{"formula": "AuS₂SeThTl", "sg": "No. 63", "xc": "WC", "remark": "doubtful: it includes the strain energy of another functional's geometry", "mixing energy relative to ThTlAuSe₃ and ThTlAuS₃ in the Cmcm structure [meV/atom]": 2.455}